DFT results

We ran SevenNet-0 (machine-learned potential) on Ba2TiPbO6 (Amm2) and found that its G_Hill is 56.06 GPa, its Young's modulus E in the Hill approximation is 138.4 GPa, its νH is 0.234, its vL (polycrystal) is 4.877 km/s, its vt (polycrystal) is 2.873 km/s and its elastic Debye temperature θD is 381.8 K.
When Ag2AlGaS4 (No. 82) is calculated with PET-OMAD-S+D3(BJ) (machine-learned potential), the G_Hill is 15.01 GPa, the Young's modulus E in the Hill approximation is 42.26 GPa, the elastic stiffness coefficient c11 is 95.74 GPa, the elastic stiffness coefficient c12 is 74.15 GPa, the elastic stiffness coefficient c13 is 66.87 GPa and the elastic stiffness coefficient c33 is 85.87 GPa.
We ran GFN1-xTB (tight binding) on Al5GaAs6 (No. 157) and found that its G_Hill is 28.60 GPa, its Young's modulus E in the Hill approximation is 74.87 GPa, its elastic stiffness coefficient c11 is 106.4 GPa, its elastic stiffness coefficient c12 is 50.92 GPa, its elastic stiffness coefficient c13 is 35.56 GPa and its elastic stiffness coefficient c33 is 131.7 GPa.
When AgO (No. 131) is calculated with SevenNet-l3i5 (machine-learned potential), the G_Hill is 9.18 GPa, the Young's modulus E in the Hill approximation is 26.79 GPa, the elastic stiffness coefficient c11 is 115.8 GPa, the elastic stiffness coefficient c12 is 84.54 GPa, the elastic stiffness coefficient c13 is 107.6 GPa and the elastic stiffness coefficient c33 is 200.3 GPa.